Simulation summary

δ-Al3Pd2 by DFT-r2SCAN -> average volume per atom 15.9 Å³/atom
orthorhombic Be24Hf23Zr2Te24 (beryllium hafnium zirconium telluride) (Pmm2) by r2SCAN+rVV10 -> E_form -0.63 eV/atom